r2SCAN predicts that a slab model of the (10-10) surface of PdTe2 (palladium ditelluride) (thickness ≈ 10 Å) has a work function of 4.91 eV.

PBEsol gives Ge at the Si position in hexagonal yttrium disilicide (with 25% germanium) a density of states within about 0.4 eV of the Fermi level of 0.504 states/eV per atom.

PBE+D3(BJ) predicts that a sheet of SiS2 (space group P42/nmc) (4 layers) (remark: doubtful) has a hole mass (harmonic mean over directions) of 0.620 m_e.

EAM (force field) predicts that the W3Mo(010) surface (space group No. 11) (slab thickness = 4.4 Å) has a surface energy of 2.45 J/m2.

PBEsol predicts that the (110) surface plane of InSb (indium monoantimonide) (slab thickness = 4.6 Å) has a surface energy of 0.38 J/m2.

PBEsol+D3 gives Si8C7N (space group No. 42) (short dopant–dopant distance) (remark: doubtful: it includes the strain energy of another functional's geometry) an interaction energy of the pair (negative for attraction) of 0.435 eV.

PBEsol predicts that Ti2Cr6CN3 (space group No. 5) has a volume of 10.1 Å³/atom.

PBE gives In at the Si position (site 4 of 4) in TaSi4C5 (space group No. 156) (1/28 substitution) a lattice constant a of 3.171 Å, a lattice constant c of 13.14 Å, a mean distance from the doped site to its 4 nearest neighbours of 2.183 Å and a change in volume per atom of 1.259 %.